DFT-r2SCAN gives an O atom (bonded to 3 In; to 3 In and 1 Zn without the defect; 2.25 Å from the defect) at an O vacancy (charge +2; the missing O was bonded to 2 In, 1 Ga and 1 Zn; nearest metals Ga at 2.1 Å, In at 2.4 Å, Zn at 2.6 Å, In at 2.8 Å and Zn at 3.2 Å) in InGaZnO<sub>4</sub> with an amorphous structure (remark: not checked against measurements; a learned potential made the glass; includes a lasting rearrangement of the glass; without the cell's charged background, about 0.2 eV higher per unit of positive charge; with the core hole its sign may differ) an O 1s XPS binding energy shift (initial-state approximation) referenced to the mean of all O sites in the defect-free film of 0.14 eV and an initial-state oxygen 1s core-electron binding energy minus that of the same atom without the defect of 0.33 eV.

harmonic transition-state theory on optB88-vdW//rev-vdW-DF2 predicts that the reaction Co(Cp)* + H* → Co* + CpH* on Si-terminated CoSi2(111) (remark: the same calculation in rev-vdW-DF2 missed its lab check on barriers; the saddle is only one stage's, and another may be higher; DFT didn't follow the whole path) has a 200 °C forward rate constant per site at unit coverages, log10(k/s⁻¹) of -7.2, a 300 °C forward rate constant per site at unit coverages, log10(k/s⁻¹) of -3.8, a 400 °C forward rate constant per site at unit coverages, log10(k/s⁻¹) of -1.3 and a log10 of the site-normalized backward rate constant in s⁻¹ at unit coverages, 300 °C of 6.9.

transition-state theory on optB88-vdW//r2SCAN+rVV10 gives tetrakis(dimethylamido)zirconium adsorbed on a full inhibitor layer of butanethiol (bound by BuSH → C4H9* + S* + ½ H2; 2.7 per nm²) on W (110), bare (1.48 nm² cell, gas at 10 Pa) (remark: not checked against measurements; with estimated vibrations) a log10(equilibrium coverage) of the molecularly adsorbed species at 250 °C, as a fraction of sites and with reactions neglected of -6.6.

CCSD(T)//PBE0-D3(BJ) predicts that the gas-phase reaction VO(OtBu)3 → VO(OtBu)2 + OtBu (remark: not checked against measurements) has a bond dissociation enthalpy, ΔH_298 of 390.2 kJ mol⁻¹.

binary-encounter-Bethe (BEB) theory on Hartree-Fock orbitals with an ωB97M-V threshold gives gaseous TeH(SH) (name: hydrido(sulfanyl)tellurium) (remark: not checked against measurements) a Maxwell-averaged electron ionisation rate coefficient ⟨σv⟩ at T<sub>e</sub> = 2 eV of 5.8e-16 m³/s, a Maxwell-averaged electron ionisation rate coefficient ⟨σv⟩ at T<sub>e</sub> = 3 eV of 3.9e-15 m³/s, a Maxwell-averaged electron ionisation rate coefficient ⟨σv⟩ at T<sub>e</sub> = 5 eV of 2e-14 m³/s and a Maxwell-averaged electron ionisation rate coefficient ⟨σv⟩ at T<sub>e</sub> = 10 eV of 8.7e-14 m³/s.

DFT (LDA) predicts that Y,Mo-codoped polar orthorhombic ZrO<sub>2</sub> (Pca2₁) with 12.5% Y and 6.25% Mo on the cation sites (stress-free, one quasi-random Zr26Y4Mo2O64 cell, lowest unconstrained path found for polarization reversal in 32 formula units) (remark: not checked against measurements; the path passes a structure below both polar states; its saddle is one of uniform reversal) has a transition-state energy for polarization switching, relative to the initial polar state of 13.0 meV per formula unit.

DFT-r2SCAN predicts that wurtzite ZnO with Mg on 50% of the cation sites ((0001) film at -2% biaxial strain, one quasi-random Zn24Mg24O48 cell) (remark: not checked against measurements) has an ε<sub>⊥</sub>^S (static, E ⊥ c) of 6.56 and a static relative permittivity ε<sub>r</sub> along c at constant strain of 7.33.

r2SCAN with semicore states predicts that an O atom (bonded to 2 Ga and 1 Zn at 1.84 to 1.93 Å) in amorphous Ga-Zn oxide (Ga:Zn = 1:5) (defect-free, quenched sample 2) (remark: such values missed their lab check; a learned potential made the glass) has a nuclear quadrupole coupling constant C_Q of ¹⁷O of 5.34 MHz.

HSE06 on r2SCAN geometries gives an O atom (bonded to 2 In and 2 Zn; 3.13 Å from the defect) at an O vacancy holding one H (charge -1; as H on metal; the missing O was bonded to 1 Ga and 2 Zn; nearest metals Zn at 2.0 Å, Zn at 2.0 Å, Ga at 2.1 Å, In at 2.6 Å and Ga at 3.3 Å) in amorphous In-Ga-Zn-O (In:Ga:Zn = 5:1:3) (remark: such values missed their lab check; a learned potential made the glass; metals trap two of the electrons, and in HSE06 such forms are almost never as stable as charge +1; the sign means little, as η is near 1) a nuclear quadrupole coupling constant C_Q of ¹⁷O of -3.67 MHz.

HSE06 on r2SCAN geometries predicts that an O atom (bonded to 2 Ga and 1 Zn; 2.61 Å from the defect) at an O vacancy (charge 0; the missing O was bonded to 2 In and 1 Ga; nearest metals Ga at 1.6 Å, In at 1.7 Å, In at 2.2 Å, Zn at 2.7 Å and Ga at 2.7 Å) in amorphous In-Ga-Zn-O (In:Ga:Zn = 1:3:2) (remark: such values missed their lab check; a learned potential made the glass) has a nuclear quadrupole coupling constant C_Q of ¹⁷O of 4.58 MHz.

DFT-PBEsol predicts that perovskite SrHfO<sub>3</sub> with 1 Hf replaced by Si in a supercell of 8 formula units (stress-free, space group R-3, pseudocubic axes a ≤ b ≤ c) (remark: the same calculation in PBEsol on the r2SCAN+rVV10 structure missed its lab check) has a high-frequency dielectric constant along a of 4.42, a high-frequency dielectric constant along b of 4.42 and an ε^∞_cc of 4.42.

rev-vdW-DF2 gives CH<sub>2</sub>C(CH)CH<sub>2</sub> adsorbed on the (100) facet of RuAl with Al as the terminating layer a closest C(ads)–Al(surf) contact of 2.07 angstrom, a longest C-H bond length in the adsorbate of 1.11 angstrom and a d<sub>max</sub>(C-C) within the adsorbate of 1.49 angstrom.

harmonic transition-state theory on rev-vdW-DF2 predicts that the decomposition of surface-bound SiH<sub>2</sub>(CH<sub>3</sub>)<sub>2</sub> to surface-bound SiH(CH<sub>3</sub>)<sub>2</sub> and hydrogen adatom on Ir(111) (remark: this method missed its lab check on barriers; it probably has a faster way to split; no saddle, as the path falls straight to the products; a reactant or product has no intact minimum) has a log10 of the site-normalized backward rate constant in s⁻¹ at unit coverages, 300 °C of 0.4.

B2GP-PLYP-D3(BJ)//ωB97X-D3(BJ) predicts that the reaction TaHCl<sub>2</sub>(g) + e⁻ → TaCl<sub>2</sub>(g) + H⁻(g) (remark: not checked against measurements; a ground state's spin is unsure) has a thermochemical onset at 0 K of 2.50 eV.

DFT-r2SCAN gives a Zn atom (bonded to 4 O; 3.27 Å from the defect) at interstitial H (charge -1; as a hydroxyl; nearest metals In at 2.3 Å, Zn at 2.4 Å, Zn at 2.6 Å, In at 2.7 Å and Zn at 2.7 Å) in amorphous In-Zn oxide (In:Zn = 1:3) (remark: such values missed their lab check; a learned potential made the glass; it may ionize in a larger cell; metals trap two of the electrons, and in HSE06 such forms are almost never as stable as charge +1) a zinc-67 quadrupolar coupling C_Q of -14.3 MHz and a quadrupole asymmetry parameter η of 0.85.

rev-vdW-DF2 predicts that the reaction Ni(acac)* → Ni* + acac* on Al/Ni-terminated NiAl(110) precovered with 12.8 Al per nm² (0.94 nm² cell, acac: acetylacetonate) (remark: this method missed its lab check on clean surfaces' barriers; the surface itself rearranges) has a reverse activation barrier from the separately adsorbed products of 0.98 eV.